## MgNiSi2O6 (110) in P21/c
r2SCAN results
r²SCAN adsorption energy E_ads of molecularly adsorbed H2: -0.24 eV

## lithium ruthenium zinc antimonide (LiRuZnSb) in F-43m, (110) face
r2SCAN results
r²SCAN adsorption energy E_ads of molecularly adsorbed H2: -0.05 eV

## palladium platinum boride (PdPtB) in P212121, (110) face
r2SCAN results
r²SCAN adsorption energy E_ads of molecularly adsorbed H2: -0.59 eV

## rock-salt silver(I) fluoride (100) in Fm-3m
r2SCAN results
r²SCAN adsorption energy E_ads of molecularly adsorbed H2: -0.09 eV

## tribarium silicate (100) in I4/mcm
r2SCAN results
r²SCAN adsorption energy E_ads of molecularly adsorbed H2: -0.13 eV

## niobium gallium germanide (NbGaGe) in Fdd2, (110) face
r2SCAN results
r²SCAN adsorption energy E_ads of molecularly adsorbed H2: -0.45 eV

## nickel copper germanide (NiCu4Ge) in P21/m, (001) face
r2SCAN results
r²SCAN adsorption energy E_ads of molecularly adsorbed H2: -0.36 eV

## Ca4Y7Bi4NbS8 (01-11) in P3m1
r2SCAN results
r²SCAN adsorption energy E_ads of molecularly adsorbed H2: -0.36 eV

## intermetallic Zr5Pd5Cu2Au8 (010) in P2/c
r2SCAN results
r²SCAN adsorption energy E_ads of molecularly adsorbed H2: -0.36 eV

## rhodium vanadium sulfide (RhV4S8) in P-1, (01-1) face
r2SCAN results
r²SCAN adsorption energy E_ads of molecularly adsorbed H2: -0.13 eV

## chalcopyrite CuInS2 in I-42d, (102) surface
r2SCAN results
r²SCAN adsorption energy E_ads of molecularly adsorbed H2: -0.06 eV

## strontium ruthenium germanide (SrRuGe3) in I4mm, (100) face
r2SCAN results
r²SCAN adsorption energy E_ads of molecularly adsorbed H2: -0.77 eV

## magnesium cadmium selenide (MgCd2Se3) in Imm2, (010) face
r2SCAN results
r²SCAN adsorption energy E_ads of molecularly adsorbed H2: -0.06 eV

## intermetallic LiIrAl2 (111) in Fm-3m
r2SCAN results
r²SCAN adsorption energy E_ads of molecularly adsorbed H2: -0.08 eV

## titanium ruthenium telluride (TiRuTe) in F-43m, (110) face
r2SCAN results
r²SCAN adsorption energy E_ads of molecularly adsorbed H2: -0.32 eV

## Sc4S4Br (110) in I4/m
r2SCAN results
r²SCAN adsorption energy E_ads of molecularly adsorbed H2: -0.24 eV